Relaxed structures from a DFT study of Zr substituting for Hf at the (110) twin boundary in monoclinic HfO2

They can include metastable forms and reference structures, such as a clean host or a free molecule. Learned potentials proposed many of the starting structures, and made any amorphous part.

A periodic cell (Hf107O216Zr), relaxed in r2SCAN:
324
Lattice="9.7484 7.2311 0 -6.1364 7.2311 0 0 0 32.7046" pbc="T T T"
O -2.271 8.08 0.01
O 3.024 8.081 0.01
O 8.319 8.081 0.01
Hf -3.91 6.67 0.078
Hf 1.385 6.67 0.078
Hf 6.679 6.67 0.078
O 1.178 1.123 0.353
O 0.337 8.354 0.354
O 5.632 8.354 0.354
O -0.109 6.231 1.715
O 5.186 6.231 1.715
O -2.769 6.293 1.738
O 2.526 6.293 1.738
O 7.821 6.293 1.738
O 4.344 13.462 1.715
Hf -0.423 0.765 1.824
Hf -1.265 7.996 1.824
Hf 4.03 7.996 1.824
O 2.327 3.209 1.881
O 1.485 10.441 1.881
O 6.78 10.441 1.881
Hf -1.377 4.564 2.046
Hf 3.918 4.564 2.046
Hf 3.077 11.795 2.046
O -0.29 2.839 2.083
O -1.132 10.07 2.083
O 4.163 10.07 2.083
O 1.181 1.021 3.232
O 0.34 8.252 3.233
O 5.635 8.252 3.233
Hf -3.976 6.5 3.452
Hf 1.319 6.5 3.452
Hf 6.614 6.5 3.452
Hf 1.287 3.031 3.614
Hf 0.446 10.262 3.614
Hf 5.741 10.262 3.615
O -2.277 7.796 3.656
O 3.018 7.796 3.656
O 8.313 7.796 3.656
O -2.557 4.748 3.841
O 2.738 4.749 3.841
O 0.073 4.764 3.803
O 5.369 4.764 3.803
O 1.896 11.98 3.841
O 4.527 11.996 3.803
O -0.096 2.568 5.298
O 2.553 2.615 5.264
O -0.937 9.799 5.298
O 1.712 9.847 5.265
O 4.358 9.8 5.298
O 7.006 9.847 5.266
Hf -1.301 4.333 5.516
Hf 3.994 4.333 5.514
O -3.888 6.862 5.454
O 1.407 6.863 5.454
O 6.702 6.863 5.454
Hf 3.152 11.565 5.515
Hf -2.196 8.124 5.679
Hf 3.099 8.125 5.679
Hf 8.394 8.124 5.679
O -1.248 6.344 5.944
O 4.048 6.345 5.943
O 3.206 13.575 5.944
O 0.417 4.581 6.762
O 5.711 4.581 6.762
O 4.87 11.812 6.762
Hf 1.346 2.793 7.033
Hf 0.505 10.025 7.034
Hf 5.8 10.025 7.034
Hf -4.845 6.587 7.228
Hf 0.45 6.588 7.228
Hf 5.744 6.588 7.228
O -2.229 4.03 7.306
O 3.066 4.029 7.303
O 2.225 11.261 7.305
O 0.076 1.122 7.428
O -0.765 8.354 7.429
O 4.53 8.355 7.428
O -3.413 8.308 7.471
O 1.882 8.309 7.471
O 7.177 8.308 7.472
O -0.929 6.106 8.923
O 4.365 6.109 8.919
O -3.576 6.151 8.881
O 1.719 6.153 8.878
O 7.014 6.151 8.88
O 3.525 13.337 8.922
O 1.378 3.193 9.044
O 0.537 10.428 9.046
O 5.831 10.429 9.046
Hf -2.143 7.872 9.122
Hf 3.151 7.872 9.122
Hf 8.447 7.871 9.122
Hf -2.198 4.435 9.318
Hf 3.098 4.434 9.312
Hf 2.256 11.665 9.317
O -1.268 2.647 9.589
O -2.11 9.877 9.588
O 3.186 9.878 9.589
O 0.393 0.882 10.41
O -0.448 8.115 10.409
O 4.847 8.114 10.41
Hf -4.793 6.335 10.673
Hf 0.502 6.335 10.671
Hf 5.798 6.336 10.671
Hf 0.447 2.894 10.834
Hf -0.391 10.127 10.834
Hf 4.903 10.126 10.836
O -3.103 7.6 10.897
O 2.193 7.598 10.896
O 7.488 7.599 10.896
O 4.545 4.66 11.038
O -3.405 4.612 11.086
O 1.884 4.612 11.072
O -0.757 4.66 11.053
O 1.051 11.843 11.086
O 3.698 11.891 11.053
O 1.696 2.476 12.514
O 0.865 9.714 12.512
O 3.528 9.699 12.55
O 6.157 9.713 12.513
O -0.928 2.466 12.55
O -1.76 9.694 12.552
Hf -2.14 4.197 12.738
Zr 3.149 4.2 12.74
O -4.707 6.658 12.697
O 0.591 6.655 12.697
O 5.883 6.656 12.697
Hf 2.314 11.43 12.738
Hf -3.011 7.958 12.898
Hf 2.282 7.965 12.897
Hf 7.578 7.959 12.898
O -2.028 6.209 13.116
O 3.272 6.217 13.118
O 2.426 13.44 13.117
Hf 0.523 2.663 14.313
O -0.567 4.387 14.281
O 4.732 4.388 14.301
Hf -0.314 9.897 14.312
Hf 4.98 9.898 14.31
O 3.888 11.619 14.28
O -3.181 4.024 14.472
O 2.106 4.026 14.481
Hf -0.428 6.464 14.529
Hf 4.869 6.467 14.532
O 1.275 11.253 14.473
Hf 4.026 13.695 14.529
O -0.741 0.997 14.636
O -4.218 8.167 14.609
O -1.583 8.229 14.636
O 1.076 8.168 14.608
O 3.712 8.232 14.637
O 6.372 8.167 14.609
O -2.033 6.109 15.996
O 3.261 6.111 15.998
O 2.42 13.34 15.996
O -4.722 6.391 16.346
O 0.572 6.394 16.346
O 5.868 6.395 16.348
Hf -3.078 7.794 16.271
Hf 2.216 7.796 16.271
Hf 7.513 7.794 16.272
O 1.012 2.756 16.368
Hf -2.647 4.175 16.431
Hf 2.65 4.175 16.435
O 0.172 9.988 16.367
O 5.463 9.993 16.365
Hf 1.807 11.405 16.431
O -1.598 2.492 16.705
O -2.438 9.722 16.708
O 2.856 9.723 16.709
O -3.79 4.554 18.09
O -1.155 4.616 18.068
O 1.505 4.554 18.091
O 4.141 4.616 18.069
O 0.663 11.785 18.09
O 3.299 11.848 18.068
Hf 0.001 2.851 18.178
O -3.585 7.632 18.234
O 1.71 7.632 18.234
O 7.004 7.633 18.235
Hf -0.84 10.082 18.178
Hf 4.455 10.082 18.178
O -0.128 0.778 18.444
Hf -5.182 6.283 18.401
Hf 0.113 6.283 18.401
Hf 5.408 6.284 18.402
O -0.968 8.009 18.445
O 4.327 8.01 18.446
O -1.606 2.595 19.585
O -2.447 9.826 19.585
O 2.848 9.826 19.585
Hf -2.584 4.347 19.806
Hf 2.711 4.347 19.807
Hf 1.87 11.578 19.806
O 1.011 3.053 20.011
Hf -2.551 7.815 19.97
Hf 2.744 7.816 19.969
Hf 8.04 7.815 19.97
O 0.17 10.285 20.011
O 5.464 10.285 20.011
O -4.002 6.098 20.197
O -1.337 6.081 20.158
O 1.293 6.098 20.196
O 3.957 6.081 20.159
O 6.588 6.098 20.197
O 3.116 13.312 20.158
O -3.818 8.231 21.619
O 1.477 8.231 21.619
O 6.772 8.23 21.619
O -0.327 1.048 21.653
O -1.169 8.279 21.653
O 4.126 8.279 21.653
O -2.67 3.982 21.808
O 2.624 3.983 21.808
O 1.783 11.214 21.808
Hf -5.259 6.513 21.87
Hf 0.036 6.513 21.87
Hf 5.331 6.513 21.87
Hf 0.931 2.722 22.034
Hf 0.09 9.954 22.034
Hf 5.384 9.954 22.034
O -0.016 4.503 22.301
O 5.279 4.503 22.301
O 4.437 11.734 22.301
O -1.683 6.265 23.115
O 3.612 6.265 23.116
O 2.771 13.496 23.116
Hf -2.611 8.053 23.388
Hf 2.683 8.053 23.388
Hf 7.978 8.053 23.388
Hf -1.715 4.259 23.583
Hf 3.58 4.259 23.583
Hf 2.738 11.49 23.583
O -4.332 6.818 23.66
O 0.962 6.818 23.66
O 6.257 6.818 23.66
O -0.501 2.492 23.783
O 2.147 2.538 23.826
O -1.342 9.724 23.783
O 3.953 9.724 23.783
O 1.306 9.769 23.826
O 6.601 9.769 23.826
O -2.986 4.696 25.234
O 2.309 4.696 25.234
O 1.468 11.927 25.234
O -0.338 4.741 25.277
O 4.957 4.741 25.277
O 4.116 11.972 25.277
O -2.643 7.647 25.4
O 2.652 7.647 25.4
O 7.947 7.647 25.4
Hf 0.877 2.974 25.477
Hf 0.035 10.206 25.477
Hf 5.33 10.206 25.477
Hf -4.363 6.412 25.671
Hf 0.932 6.412 25.671
Hf 6.226 6.412 25.671
O 0.844 0.968 25.944
O 0.002 8.2 25.944
O 5.297 8.2 25.944
O -0.82 2.732 26.762
O -1.661 9.963 26.762
O 3.634 9.963 26.762
Hf -1.769 4.511 27.026
Hf 3.526 4.511 27.026
Hf 2.685 11.742 27.026
Hf -1.716 7.951 27.19
Hf 3.579 7.951 27.19
Hf 8.874 7.951 27.19
O 1.835 3.248 27.25
O 0.994 10.479 27.251
O 6.288 10.479 27.25
O -3.157 6.234 27.44
O -0.511 6.186 27.407
O 2.138 6.234 27.44
O 4.784 6.186 27.407
O 7.433 6.234 27.44
O 3.942 13.417 27.407
O 0.5 1.149 28.903
O -2.972 8.365 28.865
O -0.342 8.38 28.903
O 2.323 8.365 28.865
O 4.953 8.38 28.903
O 7.618 8.365 28.865
O -1.853 4.185 29.05
O 3.442 4.185 29.05
O 2.6 11.416 29.05
Hf -4.423 6.648 29.091
Hf 0.872 6.648 29.091
Hf 6.167 6.648 29.091
Hf 1.744 2.886 29.252
Hf 0.903 10.118 29.252
Hf 6.198 10.118 29.252
O 0.763 4.637 29.471
O 6.058 4.637 29.471
O 5.217 11.869 29.471
O -0.703 6.458 30.629
O 4.592 6.458 30.629
O 3.751 13.689 30.629
Hf -1.793 8.18 30.661
Hf 3.502 8.18 30.661
Hf 8.796 8.18 30.661
O -3.381 6.822 30.824
O 1.913 6.823 30.824
O 7.208 6.823 30.824
Hf -0.84 4.382 30.881
Hf 4.455 4.381 30.881
Hf 3.614 11.613 30.881
O 0.315 2.617 30.988
O 2.951 2.678 30.964
O -0.526 9.848 30.988
O 4.768 9.848 30.988
O 2.109 9.909 30.964
O 7.404 9.909 30.964
O 0.763 4.737 32.35
O 5.217 11.968 32.35
O 6.058 4.737 32.35
Hf 1.809 3.053 32.624
Hf 0.968 10.284 32.624
Hf 6.263 10.284 32.624
O -1.844 4.459 32.696
O 3.451 4.459 32.696
O 2.61 11.69 32.696

A periodic cell (Hf107O216Zr), relaxed in r2SCAN:
324
Lattice="9.7484 7.2311 0 -6.1364 7.2311 0 0 0 32.7046" pbc="T T T"
O -1.858 4.465 0.056
O 3.437 4.465 0.056
Hf -3.91 6.666 0.149
Hf 1.385 6.666 0.149
Hf 6.68 6.666 0.149
O -2.266 8.07 0.075
O 3.029 8.07 0.075
O 8.323 8.07 0.075
O 2.596 11.696 0.056
O 1.182 1.12 0.422
O 0.34 8.351 0.422
O 5.635 8.351 0.422
O -0.108 6.231 1.784
O 5.186 6.231 1.784
O -2.768 6.292 1.81
O 2.527 6.292 1.81
O 7.822 6.292 1.81
O 4.345 13.462 1.784
Hf -0.422 0.764 1.891
O 2.331 3.205 1.947
Hf -1.263 7.995 1.891
Hf 4.032 7.995 1.891
O 1.49 10.437 1.947
O 6.785 10.437 1.947
O -0.284 2.841 2.14
Hf -1.376 4.563 2.111
Hf 3.919 4.563 2.111
O -1.125 10.072 2.14
O 4.17 10.072 2.14
Hf 3.078 11.794 2.111
O 1.181 1.02 3.301
O 0.34 8.251 3.301
O 5.635 8.251 3.301
Hf -3.974 6.501 3.522
Hf 1.321 6.501 3.521
Hf 6.616 6.501 3.522
Hf 1.291 3.031 3.682
O -2.276 7.8 3.723
O 3.019 7.8 3.722
O 8.314 7.8 3.723
Hf 0.45 10.262 3.682
Hf 5.744 10.262 3.682
O -2.553 4.747 3.907
O 2.742 4.747 3.907
O 0.077 4.763 3.869
O 5.372 4.762 3.869
O 1.901 11.978 3.907
O 4.531 11.994 3.869
O 2.557 2.617 5.332
O 1.715 9.848 5.332
O 7.01 9.848 5.332
O -0.092 2.569 5.365
O -0.933 9.8 5.365
O 4.362 9.8 5.365
O -3.882 6.862 5.522
O 1.413 6.862 5.522
O 6.708 6.862 5.522
Hf -1.297 4.334 5.582
Hf 3.998 4.334 5.582
Hf 3.157 11.565 5.582
Hf -2.191 8.125 5.747
Hf 3.104 8.125 5.747
Hf 8.399 8.125 5.747
O -1.242 6.345 6.009
O 4.053 6.346 6.009
O 3.212 13.577 6.009
O 0.422 4.582 6.828
O 5.716 4.582 6.828
O 4.875 11.813 6.828
Hf 1.351 2.795 7.102
Hf 0.51 10.026 7.102
Hf 5.804 10.026 7.101
Hf -4.84 6.588 7.297
Hf 0.455 6.588 7.296
Hf 5.75 6.588 7.296
O -2.223 4.03 7.372
O 3.072 4.03 7.372
O 2.23 11.261 7.372
O 0.082 1.123 7.495
O -3.407 8.31 7.539
O 1.887 8.309 7.539
O 7.182 8.309 7.539
O -0.76 8.354 7.495
O 4.535 8.355 7.495
O -3.569 6.152 8.947
O 1.725 6.152 8.946
O 7.02 6.152 8.947
O -0.923 6.106 8.989
O 4.372 6.107 8.989
O 3.531 13.338 8.989
O 1.382 3.201 9.113
O 0.541 10.432 9.113
O 5.836 10.431 9.113
Hf -2.137 7.873 9.191
Hf 3.158 7.873 9.19
Hf 8.453 7.873 9.191
Hf -2.192 4.435 9.385
Hf 3.103 4.436 9.384
Hf 2.262 11.667 9.385
O -1.263 2.647 9.657
O -2.104 9.879 9.657
O 3.191 9.879 9.657
O 0.404 0.885 10.472
O -0.438 8.117 10.472
O 4.857 8.117 10.472
Hf -4.785 6.336 10.74
Hf 0.509 6.336 10.739
Hf 5.804 6.337 10.739
Hf 0.457 2.895 10.903
Hf -0.386 10.127 10.903
Hf 4.91 10.127 10.903
O -3.091 7.596 10.966
O 2.203 7.596 10.965
O 7.498 7.596 10.966
O -0.749 4.661 11.119
O 4.546 4.663 11.119
O 3.704 11.892 11.119
O -3.398 4.612 11.153
O 1.897 4.614 11.153
O 1.055 11.845 11.154
O -0.917 2.461 12.614
O 1.714 2.48 12.577
O -1.76 9.697 12.613
O 0.872 9.711 12.576
O 3.536 9.695 12.614
O 6.167 9.71 12.576
Hf -2.13 4.196 12.804
Hf 3.164 4.199 12.804
O -4.704 6.664 12.762
O 0.591 6.667 12.761
O 5.885 6.668 12.763
Hf 2.323 11.43 12.804
Hf -3.004 7.96 12.968
Hf 2.29 7.962 12.967
Hf 7.585 7.96 12.969
O -2.027 6.206 13.186
O 3.268 6.21 13.188
O 2.428 13.44 13.189
O -0.548 4.39 14.323
O 4.746 4.394 14.326
O 3.905 11.623 14.327
Hf 0.533 2.664 14.371
Hf -0.309 9.899 14.37
Hf 4.985 9.897 14.371
O -3.167 4.014 14.539
O 2.125 4.019 14.538
O 1.287 11.248 14.538
Hf -0.419 6.463 14.591
Hf 4.875 6.466 14.594
Hf 4.035 13.696 14.597
O -0.734 0.999 14.707
O -4.213 8.163 14.68
O -1.568 8.229 14.693
O 1.086 8.168 14.684
O 3.719 8.232 14.705
O 6.38 8.168 14.685
O -2.018 6.1 16.063
O 3.276 6.111 16.069
O 2.432 13.337 16.068
Hf 2.224 7.793 16.345
Hf 7.52 7.789 16.346
O 0.992 2.773 16.428
O -4.711 6.362 16.413
O 0.591 6.369 16.405
O 5.884 6.372 16.408
Zr -3.063 7.796 16.36
O 0.15 10.005 16.426
O 5.441 10.007 16.427
Hf -2.667 4.177 16.503
Hf 2.626 4.19 16.501
Hf 1.789 11.411 16.502
O -1.618 2.495 16.774
O -2.452 9.747 16.767
O 2.836 9.727 16.775
O -1.17 4.611 18.138
O 4.124 4.615 18.142
O 3.281 11.841 18.14
Hf -0.015 2.846 18.242
O -3.806 4.551 18.167
O 1.487 4.553 18.166
Hf -0.856 10.082 18.24
Hf 4.438 10.078 18.243
O 0.646 11.782 18.164
O 6.968 7.649 18.302
O -3.639 7.659 18.317
O 1.67 7.652 18.301
O -0.17 0.766 18.478
Hf -5.203 6.279 18.464
Hf 0.095 6.282 18.458
Hf 5.39 6.283 18.461
O -1.02 7.996 18.461
O 4.287 7.999 18.482
O -1.614 2.592 19.658
O -2.454 9.824 19.656
O 2.839 9.823 19.658
Hf -2.599 4.342 19.875
Hf 2.696 4.342 19.874
Hf 1.853 11.572 19.874
Hf -2.572 7.814 20.037
Hf 2.722 7.813 20.032
Hf 8.017 7.813 20.032
O 1.002 3.037 20.073
O 0.161 10.266 20.072
O 5.455 10.268 20.074
O -1.356 6.086 20.217
O 3.937 6.084 20.222
O 3.096 13.314 20.221
O -4.021 6.093 20.261
O 1.272 6.098 20.256
O 6.567 6.096 20.257
O -0.345 1.042 21.717
O -3.835 8.226 21.686
O 1.46 8.225 21.686
O 6.754 8.225 21.685
O -1.186 8.274 21.717
O 4.108 8.274 21.718
O -2.692 3.983 21.876
O 2.602 3.983 21.875
Hf -5.276 6.508 21.935
Hf 0.019 6.509 21.934
Hf 5.313 6.509 21.934
O 1.76 11.215 21.875
Hf 0.913 2.717 22.098
Hf 0.072 9.949 22.099
Hf 5.367 9.948 22.099
O -0.038 4.497 22.357
O 5.256 4.496 22.357
O 4.415 11.727 22.359
O -1.697 6.261 23.181
O 3.598 6.26 23.182
O 2.756 13.491 23.182
Hf -2.628 8.048 23.455
Hf 2.667 8.047 23.454
Hf 7.962 8.047 23.453
Hf -1.732 4.254 23.648
Hf 3.563 4.254 23.648
Hf 2.722 11.485 23.648
O -4.347 6.811 23.724
O 0.947 6.81 23.724
O 6.242 6.81 23.724
O -0.517 2.489 23.847
O -1.358 9.719 23.847
O 3.936 9.719 23.848
O 2.131 2.533 23.89
O 1.289 9.764 23.89
O 6.585 9.764 23.891
O -3.001 4.691 25.299
O -0.353 4.736 25.341
O 2.294 4.69 25.299
O 4.942 4.736 25.341
O 1.452 11.921 25.299
O 4.101 11.967 25.341
Hf 0.862 2.97 25.543
O -2.658 7.642 25.466
O 2.637 7.643 25.465
O 7.932 7.643 25.465
Hf 0.02 10.201 25.543
Hf 5.315 10.2 25.543
Hf -4.378 6.407 25.737
Hf 0.917 6.407 25.737
Hf 6.212 6.407 25.737
O 0.829 0.963 26.008
O -0.013 8.194 26.008
O 5.282 8.194 26.008
O -0.836 2.726 26.825
O -1.677 9.957 26.825
O 3.617 9.957 26.825
Hf -1.784 4.506 27.091
Hf 3.511 4.506 27.091
Hf 2.67 11.737 27.092
O 1.818 3.245 27.317
Hf -1.73 7.946 27.256
Hf 3.565 7.946 27.255
Hf 8.86 7.947 27.255
O 0.977 10.476 27.317
O 6.272 10.477 27.317
O -3.171 6.229 27.505
O -0.525 6.181 27.472
O 2.124 6.229 27.505
O 4.77 6.181 27.471
O 7.419 6.229 27.505
O 3.929 13.412 27.472
O -2.986 8.362 28.929
O 2.309 8.362 28.929
O 7.603 8.362 28.929
O 0.486 1.147 28.967
O -0.356 8.378 28.967
O 4.939 8.378 28.967
O -1.863 4.176 29.114
O 3.432 4.176 29.114
O 2.591 11.407 29.114
Hf -4.437 6.645 29.157
Hf 0.858 6.645 29.156
Hf 6.153 6.645 29.156
Hf 1.732 2.882 29.319
Hf 0.891 10.113 29.319
Hf 6.186 10.113 29.319
O 0.754 4.634 29.539
O 6.049 4.634 29.539
O 5.208 11.865 29.539
O -0.722 6.451 30.683
O 4.573 6.451 30.683
Hf -1.805 8.177 30.725
Hf 3.49 8.177 30.725
Hf 8.785 8.177 30.724
O 3.731 13.682 30.683
Hf -0.851 4.378 30.947
Hf 4.444 4.378 30.947
O -3.4 6.826 30.891
O 1.895 6.826 30.891
O 7.19 6.826 30.891
Hf 3.602 11.609 30.947
O 2.939 2.675 31.034
O 2.098 9.906 31.034
O 7.393 9.906 31.034
O 0.304 2.613 31.056
O -0.537 9.844 31.056
O 4.758 9.844 31.056
O 0.75 4.737 32.417
O 6.045 4.737 32.417
O 5.203 11.968 32.417
Hf 1.798 3.054 32.694
Hf 0.957 10.285 32.694
Hf 6.252 10.285 32.694

A slab (Hf107O216Zr), relaxed in r2SCAN:
324
Lattice="9.7484 7.2311 0 -6.1364 7.2311 0 0 0 44.69" pbc="T T F"
O -2.716 5.866 6.498
O 2.572 5.893 6.492
O 7.873 5.874 6.5
Hf -3.413 7.707 7.152
Hf 1.866 7.732 7.154
Hf 7.169 7.716 7.152
O -1.292 2.352 7.308
Zr 2.751 4.077 7.332
O -2.13 9.565 7.308
O 3.159 9.588 7.309
O 1.492 2.401 7.37
Hf -2.543 4.073 7.362
O -5.161 6.87 7.373
O 0.124 6.882 7.374
O 5.425 6.872 7.372
O 0.651 9.647 7.369
O 5.947 9.638 7.372
Hf 1.911 11.313 7.362
O 1.443 4.515 8.835
O -1.18 4.587 8.809
O 4.122 4.584 8.812
O 0.608 11.746 8.84
O 5.901 11.742 8.839
O 3.276 11.82 8.811
Hf 0.07 2.728 8.886
Hf -0.774 9.959 8.889
Hf 4.523 9.958 8.886
O -3.242 7.272 9.012
O 2.046 7.283 9.011
O 7.344 7.28 9.012
Hf -5.182 6.249 9.261
Hf 0.111 6.25 9.259
Hf 5.407 6.249 9.261
O 0.161 0.855 9.67
O -0.68 8.088 9.675
O 4.613 8.087 9.669
O -1.737 2.519 10.202
O -2.581 9.747 10.2
O 2.715 9.75 10.203
Hf -2.612 4.319 10.634
Hf 2.683 4.319 10.627
Hf 1.842 11.55 10.635
O 0.909 3.196 10.877
Hf -2.485 7.807 10.853
Hf 2.809 7.808 10.852
Hf 8.105 7.808 10.852
O 0.067 10.428 10.88
O 5.362 10.427 10.88
O -1.301 5.996 10.995
O 3.993 5.997 10.993
O 3.152 13.228 10.995
O -3.943 6.088 11.075
O 1.352 6.089 11.072
O 6.647 6.089 11.074
O -3.812 8.248 12.447
O 1.482 8.249 12.447
O 6.778 8.249 12.447
O -0.328 1.057 12.5
O -1.17 8.287 12.5
O 4.125 8.287 12.499
O -2.565 3.883 12.601
O 2.731 3.884 12.597
O 1.888 11.115 12.602
Hf -5.236 6.509 12.701
Hf 0.06 6.508 12.7
Hf 5.354 6.509 12.701
Hf 0.947 2.731 12.858
Hf 0.104 9.961 12.86
Hf 5.399 9.961 12.86
O 0.074 4.535 13.232
O 5.368 4.536 13.233
O 4.526 11.767 13.233
O -1.716 6.254 13.899
O 3.578 6.255 13.899
O 2.737 13.486 13.9
Hf -2.608 8.067 14.232
Hf 2.687 8.068 14.232
Hf 7.982 8.068 14.232
Hf -1.695 4.269 14.424
Hf 3.599 4.269 14.422
Hf 2.759 11.501 14.425
O -4.356 6.876 14.509
O 0.938 6.876 14.508
O 6.233 6.876 14.508
O -0.483 2.494 14.622
O -1.325 9.725 14.622
O 3.97 9.725 14.623
O 2.17 2.559 14.67
O 1.328 9.789 14.672
O 6.623 9.789 14.672
O -2.98 4.718 16.064
O 2.315 4.718 16.063
O -0.336 4.762 16.116
O 4.958 4.762 16.115
O 1.474 11.949 16.064
O 4.117 11.993 16.116
O -2.611 7.639 16.231
O 2.684 7.639 16.231
O 7.978 7.639 16.231
Hf 0.887 2.994 16.308
Hf 0.045 10.225 16.308
Hf 5.34 10.225 16.308
Hf -4.355 6.43 16.511
Hf 0.94 6.43 16.511
Hf 6.234 6.43 16.511
O 0.872 0.995 16.804
O 0.031 8.226 16.804
O 5.326 8.226 16.805
O -0.824 2.747 17.584
O -1.666 9.978 17.585
O 3.629 9.978 17.585
Hf -1.763 4.532 17.862
Hf 3.532 4.533 17.862
Hf 2.69 11.764 17.863
Hf -1.703 7.973 18.031
Hf 3.592 7.973 18.03
Hf 8.887 7.973 18.03
O 1.832 3.285 18.09
O 0.99 10.516 18.09
O 6.285 10.516 18.09
O -0.5 6.204 18.245
O 4.795 6.204 18.245
O 3.954 13.436 18.246
O -3.146 6.256 18.281
O 2.149 6.256 18.281
O 7.444 6.256 18.281
O 0.507 1.174 19.741
O -2.963 8.389 19.701
O -0.335 8.405 19.741
O 2.331 8.389 19.701
O 4.96 8.405 19.741
O 7.626 8.389 19.701
O -1.836 4.2 19.884
O 3.459 4.2 19.884
Hf -4.414 6.672 19.928
Hf 0.881 6.672 19.928
Hf 6.176 6.672 19.928
O 2.618 11.431 19.884
Hf 1.755 2.91 20.089
Hf 0.913 10.141 20.09
Hf 6.208 10.141 20.09
O 0.78 4.664 20.317
O 6.075 4.664 20.317
O 5.233 11.895 20.317
O -0.701 6.48 21.461
O 4.593 6.48 21.461
Hf -1.785 8.206 21.5
Hf 3.51 8.206 21.5
Hf 8.805 8.206 21.5
O 3.752 13.711 21.461
Hf -0.828 4.405 21.721
Hf 4.467 4.405 21.721
O -3.381 6.858 21.666
O 1.914 6.858 21.665
O 7.209 6.858 21.665
Hf 3.626 11.636 21.721
O 0.327 2.64 21.828
O 2.962 2.704 21.803
O -0.514 9.871 21.828
O 2.121 9.935 21.803
O 4.781 9.871 21.828
O 7.416 9.935 21.803
O 0.776 4.765 23.187
O 6.071 4.765 23.187
O 5.23 11.996 23.187
Hf 1.821 3.08 23.463
O -1.829 4.481 23.538
O 3.466 4.481 23.538
Hf 0.98 10.312 23.463
Hf 6.274 10.311 23.463
O 2.624 11.713 23.538
Hf -3.9 6.698 23.626
Hf 1.395 6.698 23.626
Hf 6.69 6.698 23.626
O -2.258 8.104 23.556
O 3.037 8.104 23.556
O 8.332 8.104 23.556
O 1.19 1.151 23.902
O 0.349 8.382 23.902
O 5.644 8.382 23.902
O -2.756 6.318 25.285
O -0.097 6.256 25.261
O 2.538 6.318 25.285
O 5.198 6.255 25.261
O 7.833 6.318 25.285
O 4.356 13.487 25.261
Hf -0.412 0.79 25.373
O 2.329 3.244 25.426
Hf -1.254 8.021 25.373
Hf 4.041 8.021 25.373
O 1.488 10.475 25.426
O 6.782 10.475 25.426
O -0.287 2.863 25.637
Hf -1.368 4.59 25.596
Hf 3.927 4.59 25.596
O -1.129 10.094 25.636
O 4.166 10.094 25.636
Hf 3.085 11.821 25.596
O 1.196 1.048 26.775
O 0.355 8.279 26.775
O 5.649 8.279 26.775
Hf -3.964 6.525 26.997
Hf 1.33 6.525 26.997
Hf 6.625 6.525 26.997
Hf 1.293 3.059 27.161
O -2.262 7.817 27.207
O 3.033 7.817 27.207
O 8.328 7.817 27.207
Hf 0.452 10.29 27.161
Hf 5.747 10.29 27.161
O 0.08 4.792 27.35
O 5.375 4.792 27.35
O 4.533 12.023 27.35
O -2.55 4.771 27.393
O 2.745 4.771 27.393
O 1.903 12.002 27.393
O -0.087 2.592 28.843
O 2.561 2.638 28.815
O -0.929 9.823 28.843
O 4.366 9.823 28.843
O 1.72 9.869 28.815
O 7.015 9.869 28.815
O -3.883 6.895 28.996
O 1.411 6.895 28.996
O 6.706 6.895 28.996
Hf -1.295 4.355 29.07
Hf 4 4.355 29.07
Hf 3.158 11.586 29.07
Hf -2.19 8.152 29.235
Hf 3.105 8.152 29.235
Hf 8.4 8.152 29.235
O -1.244 6.367 29.49
O 4.051 6.367 29.49
O 3.21 13.598 29.49
O 0.433 4.608 30.298
O 5.728 4.608 30.298
O 4.887 11.839 30.298
Hf 1.354 2.815 30.575
Hf 0.513 10.046 30.575
Hf 5.808 10.046 30.575
Hf -4.847 6.617 30.759
Hf 0.448 6.617 30.759
Hf 5.743 6.617 30.759
O -2.21 4.041 30.865
O 3.084 4.041 30.865
O 2.243 11.272 30.865
O 0.076 1.15 30.973
O -3.415 8.322 31.031
O 1.88 8.322 31.031
O 7.175 8.322 31.031
O -0.765 8.381 30.973
O 4.53 8.381 30.973
O -0.922 6.121 32.449
O 4.373 6.121 32.449
O -3.564 6.157 32.42
O 1.731 6.157 32.42
O 7.026 6.157 32.42
O 3.532 13.353 32.449
O 1.369 3.238 32.584
O 0.527 10.469 32.584
O 5.822 10.469 32.584
Hf -2.152 7.879 32.705
Hf 3.143 7.879 32.705
Hf 8.438 7.879 32.705
Hf -2.192 4.453 32.893
Hf 3.103 4.454 32.893
Hf 2.262 11.685 32.893
O -1.284 2.653 33.135
O -2.125 9.885 33.135
O 3.17 9.884 33.135
O 0.409 0.897 33.931
O -0.433 8.128 33.931
O 4.862 8.128 33.931
Hf -4.778 6.336 34.144
Hf 0.517 6.336 34.144
Hf 5.812 6.336 34.144
Hf 0.425 2.927 34.335
Hf -0.416 10.158 34.334
Hf 4.879 10.158 34.335
O -3.078 7.585 34.491
O 2.216 7.585 34.491
O 7.511 7.585 34.491
O -0.758 4.687 34.571
O 4.536 4.688 34.571
O 3.695 11.919 34.571
O -3.414 4.598 34.667
O 1.88 4.598 34.667
O 1.039 11.829 34.667
O 1.663 2.4 35.989
O 0.822 9.631 35.989
O 6.117 9.631 35.989
O -0.964 2.499 36.105
O -1.805 9.731 36.105
O 3.49 9.731 36.105
O -4.722 6.637 36.176
O 0.573 6.638 36.176
O 5.868 6.637 36.176
Hf -2.224 4.174 36.422
Hf 3.071 4.174 36.422
Hf 2.229 11.405 36.422
Hf -3.078 8.01 36.579
Hf 2.217 8.01 36.579
Hf 7.512 8.01 36.579
O -2.095 6.205 36.691
O 3.2 6.205 36.691
O 2.358 13.436 36.691
Hf 0.505 2.602 37.684
Hf -0.336 9.833 37.683
Hf 4.959 9.833 37.683
O -0.56 4.445 37.848
O 4.735 4.445 37.848
Hf -0.442 6.516 37.807
Hf 4.853 6.516 37.807
O 3.894 11.676 37.848
Hf 4.011 13.747 37.807
O 2.034 3.838 38.045
O 1.192 11.069 38.045
O 6.487 11.069 38.045
O -0.776 0.964 38.127
O -1.617 8.195 38.127
O 3.678 8.195 38.127
O -4.403 8.101 38.188
O 0.892 8.101 38.188
O 6.186 8.101 38.188
